* BSb (space group F$\bar{4}$3m, #216): PET-OMat-S (machine-learned potential) volume 18.3 Å^3/atom
* Al$_{6}$P$_{5}$N (space group P31m, #157): PET-OMat-S (machine-learned potential) incompressibility 92 GPa
* Al$_{3}$P$_{2}$As (space group P3m1, #156): DFT-LDA electron band mass 0.32 m_0
* half-Heusler LiZnAs (space group F-43m), at 12 GPa: PBEsol+U volume 14.5 Å^3/atom